{"formula": "Al₂BPAs₂", "sg": "No. 156", "xc": "PET-MAD-S 1.6 (machine-learned potential)", "enthalpy of formation [eV atom⁻¹]": -0.22}
{"formula": "In₇As₂Sb₅", "sg": "No. 160", "case": "uniaxial [112̄0] strain of -0.75%", "xc": "r²SCAN", "strain-induced change in total energy [meV/atom]": 0.316, "axial stress under uniaxial loading (tensile positive) [GPa]": -0.438}
{"formula": "W-Ir-Zn compound W₂Ir₃Zn", "sg": "No. 123", "xc": "MS2", "enthalpy of formation [eV atom⁻¹]": -0.31}
{"formula": "NiPdGe₂Si₂", "sg": "No. 166", "xc": "r²SCAN", "density [g/cm3]": 6.481, "average nearest-neighbor distance [Å]": 2.442, "a-axis length [Å]": 4.049, "lattice constant c [Å]": 19.85, "average nearest-neighbor distance at the 8-coordinate Pd site [Å]": 2.514}